Computed values

GaAlAs2 (P-4m2) with Zn on 6.25% of the Ga sites (6.8×10²⁰ cm⁻³) (ordered alloy, periodic array of neutral dopants, at the undoped r2SCAN lattice, no spin-orbit coupling) was studied in TASK on r²SCAN geometries (remark: not checked against measurements), where its Fermi level position below the VBM in a rigid-band model of the undoped host with the same number of holes equals 0.192 eV and its Fermi-level DOS of the undoped crystal in the rigid-band approximation (RBA) at the same hole density p equals 5.7e+21 per eV per cm³.
A Zn atom (bonded to 4 O; 3.28 Å from the defect) at an O vacancy holding one H (charge +1; as H on metal; the missing O was bonded to 2 Ga and 1 Zn; nearest metals Ga at 1.7 Å, Ga at 1.7 Å, Zn at 2.6 Å, Ga at 3.5 Å and Zn at 3.5 Å) in amorphous In-Ga-Zn oxide (In:Ga:Zn = 2:3:1) was studied in r²SCAN (remark: such values missed their lab check; a learned potential made the glass; includes a lasting rearrangement of the glass), where its nuclear quadrupole coupling constant C_Q of ⁶⁷Zn equals 14.4 MHz and its electric-field-gradient (EFG) asymmetry η equals 0.77.